DFT results

We ran RPBE on rescaled r2SCAN geometries on a free-standing [110] nanowire (d = 1.24 nm) of cubic Ir (Fm-3m, No. 225) (periodic cell of 23 atoms, current parallel to the wire, at 300 K) (remark: not checked against measurements; functionals differ widely on its moments; its moments gain little, and may vanish with more k-points) and found that its conductance in the ballistic limit is 26.7 G₀, its area-normalized ballistic conductance is 1.68 ×10¹⁵ S/m², its ballistic conductance per unit area normalised by its bulk value is 0.844 and its conductivity normalised by its bulk value at the same constant τ is 0.511.
When a free-standing 0.94 nm diameter [10-10] nanowire of Ru (P63/mmc) (24 atoms per repeat, 300 K, current along the wire) is calculated with r²SCAN (remark: not checked against measurements; magnetic here, unlike the bulk, perhaps spuriously; functionals differ widely on its moments), the G_ball (ΔEF = -0.2 eV) is 6.83 G₀, the G_ball (ΔEF = -0.1 eV) is 6.40 G₀, the G_ball (ΔEF = +0.1 eV) is 6.39 G₀ and the G_ball (ΔEF = +0.2 eV) is 6.04 G₀.
When a free-standing [110] nanowire (d = 1 nm) of cubic Al (Fm-3m, No. 225) (periodic cell of 14 atoms, current parallel to the wire, at 300 K) is calculated with RPBE on rescaled r2SCAN geometries (remark: not checked against measurements), the G_ball (ΔEF = -0.2 eV) is 16.7 G₀, the G_ball (ΔEF = -0.1 eV) is 16.9 G₀, the G_ball (ΔEF = +0.1 eV) is 16.5 G₀ and the G_ball (ΔEF = +0.2 eV) is 17.9 G₀.
When a free-standing 0.95 nm diameter [2-1-10] nanowire of MoP (P-6m2) (16 atoms per repeat, as Mo8P8, 300 K, current along the wire) is calculated with PBEsol on rescaled r2SCAN geometries (remark: not checked against measurements), the conductance in the ballistic limit is 4.89 G₀, the area-normalized ballistic conductance is 0.539 ×10¹⁵ S/m², the ballistic conductance per unit area normalised by its bulk value is 0.858, the conductivity normalised by its bulk value at the same constant τ is 0.389 and the ratio of majority-spin to total ballistic conductance is 50 %.